First-principles data

Within AMSET without the carriers' screening of phonons (r²SCAN's bands fitted to HSE06's, with spin-orbit coupling), Cd3ZnSe4 in P-43m is found to have a μn at 900 K from AMSET of 98 cm²/Vs, an n-type PF_max at 900 K calculated with AMSET of 4.6 μW/(cm K²), a S (AMSET, ne = 10¹⁹ cm⁻³, T = 900 K) of -186 μV K⁻¹, a zT_max (n-type, 900 K, assumed κ_lat) of 0.33, an electron mobility μe at 900 K along the second-highest-mobility axis (AMSET) of 98 cm²/Vs and a 1/τ_POP (electrons, pure crystal, 900 K) of 118.7 per ps.